Compound, System, Functional, Remark, log10 of the ZPE-corrected reverse rate constant in s⁻¹ at 125 °C, log10 of the ZPE-corrected reverse rate constant in s⁻¹ at 400 °C
a Si dangling bond (backed by two Si and one O) near the interface of HfO2 on Si(001), "0.4 Å into the Si from interface 1, the upper (001) face of Si against HfO2, total charge 0, reaction: Si-H + H′2 → Si-H′ + HH′", RPBE + transition-state theory with a kT/h prefactor, one path at one site in one model; the products have a lower arrangement; the same calculation in HSE06 missed its lab check, -10.1, -0.4